At the HSE06 level, S_O in MgO (space group Fm3̄m) (charge +1, spin 1/2, about D2h symmetry, nucleus: S with 6 Mg at 2.31 to 2.33 Å, part of the defect and with the most spin) shows a quadrupole coupling constant (QCC) eQV_zz/h for sulfur-33 of -37.4 MHz, an EFG asymmetry parameter η of 0.05, a N↑ − N↓ in the atom's Voronoi cell of 0.484 electrons, a s-projected spin magnetization within the atom's PAW sphere of 0.009 electrons and a p-orbital spin population in the atom's PAW sphere of 0.345 electrons.

At the r2SCAN on HSE06 geometries level, Ga on As's site next to S on As's site in zinc-blende GaAs (space group F-43m) (charge +1, spin 1, about Cs symmetry, nucleus: S with 4 Ga at 2.44 to 2.50 Å, part of the defect, 4.03 Å from the atom with the most spin) (remark: the ground state is unsure) shows a quadrupole coupling constant (QCC) eQV_zz/h for sulfur-33 of 3.29 MHz and a N↑ − N↓ in the atom's Voronoi cell of 0.004 electrons.

According to r2SCAN on HSE06 geometries, S on Si's site next to interstitial Ni in diamond cubic Si (space group Fd-3m) (charge +1, spin 1/2, about C1 symmetry, nucleus: S with 1 Ni at 2.22 Å and 3 Si at 2.29 to 2.49 Å, part of the defect, 2.22 Å from the atom with the most spin) has a quadrupole coupling constant (QCC) eQV_zz/h for sulfur-33 of 19.2 MHz and a N↑ − N↓ in the atom's Voronoi cell of 0.066 electrons.

At the HSE06 level, S on N's site next to S on N's site in wurtzite AlN (space group P63mc) (charge -1, spin 1/2, about Cs symmetry, nucleus: S with 4 Al at 2.21 to 2.37 Å, part of the defect, 3.35 Å from the atom with the most spin) shows a quadrupole coupling constant (QCC) eQV_zz/h for sulfur-33 of 3.07 MHz, an EFG asymmetry parameter η of 0.05 and a N↑ − N↓ in the atom's Voronoi cell of 0.000 electrons.

According to DD-PBE0 on HSE06 geometries, a nearest-neighbor Nᵢ–S_C pair in 4H-SiC (4H polytype, charge 0, spin 1/2, on the hexagonal site of C, about C1 symmetry, nucleus: S with 1 N at 1.59 Å and 3 Si at 2.07 to 2.37 Å, part of the defect, 2.14 Å from the atom with the most spin) (remark: this charge is never the stable one) has a quadrupole coupling constant (QCC) eQV_zz/h for sulfur-33 of -32.3 MHz and a N↑ − N↓ in the atom's Voronoi cell of 0.022 electrons.

According to DD-PBE0 on HSE06 geometries, a nearest-neighbor Y_Hf–S_O pair in baddeleyite-type HfO₂ (charge 0, spin 1/2, on the O site with 3 Hf at a mean 2.08 Å, about C1 symmetry, nucleus: S with 2 O at 2.35 to 2.56 Å, 3 Hf at 2.44 to 2.76 Å and 1 Y at 2.90 Å, part of the defect and with the most spin) (remark: this charge is never the stable one) has a quadrupole coupling constant (QCC) eQV_zz/h for sulfur-33 of -31.2 MHz and a N↑ − N↓ in the atom's Voronoi cell of 0.556 electrons.

At the HSE06 level, a nearest-neighbor Zr_Si–S_O pair in quartz (SiO₂) (space group P3₂21) (charge -1, spin 1/2, about C1 symmetry, nucleus: S with 1 Si at 2.02 Å and 1 Zr at 2.47 Å, part of the defect, 2.47 Å from the atom with the most spin) shows a quadrupole coupling constant (QCC) eQV_zz/h for sulfur-33 of -16.4 MHz, an EFG asymmetry parameter η of 0.30, a N↑ − N↓ in the atom's Voronoi cell of 0.055 electrons, a p-orbital spin population in the atom's PAW sphere of 0.016 electrons and a d contribution to the site's PAW-sphere spin magnetisation of 0.007 electrons.